Simulation summary

| compound | symmetry | case | method | DOS near E_F (about ±0.2 eV) [states/eV per atom] |
|---|---|---|---|---|
| tetragonal CoAl4 | I4/mmm, #139 | +1.12% shear strain between [110] and [001] | HSE06 hybrid DFT | 0.315 |